{"compound": "MnFeCo2", "space_group": "P4mm", "method": "DFT-PBEsol", "remark": "doubtful", "elastic constant C12 [GPa]": 1.25, "elastic constant C13 [GPa]": 116.0, "elastic constant C33 [GPa]": 262.5, "elastic constant C44 [GPa]": 182.2, "largest local spin magnetic moment μ_spin [μ_B]": 1.523, "Poisson's ratio (Voigt–Reuss–Hill average)": 0.197}
{"compound": "bcc Fe", "method": "DFT (LDA)", "elastic constant C12 [GPa]": 190.8, "elastic constant C44 [GPa]": 133.3, "Poisson's ratio (Voigt–Reuss–Hill average)": 0.306, "polycrystalline P-wave velocity [km s⁻¹]": 6.670, "speed of sound (shear waves, polycrystal) [km s⁻¹]": 3.526, "Debye temperature from elastic constants [K]": 534.4, "observed": "C12 141 GPa (α, bcc, single crystal, 298 K), C44 117 GPa (bcc), Poisson's ratio 0.29 (α, bcc), longitudinal speed of sound 5.85 km/s (293 K, isotropic solid), transverse speed of sound 3225 m/s (polycrystal, soft iron), Debye temperature 467 K (α, bcc)"}
{"compound": "Ta2MoCo", "space_group": "Fm-3m", "method": "DFT-PBE", "elastic constant C12 [GPa]": 154.9, "elastic constant C44 [GPa]": 91.65, "largest local spin magnetic moment μ_spin [μ_B]": 0.982, "Poisson's ratio (Voigt–Reuss–Hill average)": 0.314, "polycrystalline P-wave velocity [km s⁻¹]": 4.992, "speed of sound (shear waves, polycrystal) [km s⁻¹]": 2.600}
{"compound": "CoPdNi", "space_group": "P3m1", "method": "DFT-PBE", "elastic constant C12 [GPa]": 132.0, "elastic constant C13 [GPa]": 108.1, "elastic constant C33 [GPa]": 331.8, "elastic constant C44 [GPa]": 70.73, "largest local spin magnetic moment μ_spin [μ_B]": 1.865, "Poisson's ratio (Voigt–Reuss–Hill average)": 0.308}
{"compound": "Mn2ZnAl", "space_group": "P4/mmm", "method": "DFT-PBEsol", "elastic constant C12 [GPa]": 46.10, "elastic constant C13 [GPa]": 108.6, "elastic constant C33 [GPa]": 159.3, "elastic constant C44 [GPa]": 126.0, "largest local spin magnetic moment μ_spin [μ_B]": 2.528}
{"compound": "MnZnS2", "space_group": "P4/mmm", "method": "DFT (LDA)", "elastic constant C12 [GPa]": 53.68, "elastic constant C13 [GPa]": 48.79, "elastic constant C33 [GPa]": 179.7, "elastic constant C44 [GPa]": 39.85, "largest local spin magnetic moment μ_spin [μ_B]": 3.530, "Poisson's ratio (Voigt–Reuss–Hill average)": 0.255}
{"compound": "CoAg", "space_group": "P4/nmm", "method": "DFT-PBEsol", "elastic constant C12 [GPa]": 83.37, "elastic constant C13 [GPa]": 130.8, "elastic constant C33 [GPa]": 186.2, "elastic constant C44 [GPa]": 68.73, "largest local spin magnetic moment μ_spin [μ_B]": 1.650, "Poisson's ratio (Voigt–Reuss–Hill average)": 0.337}
{"compound": "Fe2PtPd", "space_group": "P4/mmm", "method": "DFT-PBE", "elastic constant C12 [GPa]": 73.94, "elastic constant C13 [GPa]": 137.3, "elastic constant C33 [GPa]": 275.3, "elastic constant C44 [GPa]": 103.9, "largest local spin magnetic moment μ_spin [μ_B]": 2.948}